PdIn<sub>2</sub>F<sub>5</sub> in No. 123, biaxially strained by +1% in the (001) plane | r²SCAN | real refractive index (193 nm): 1.069 | absorption index k at 193 nm: 1.280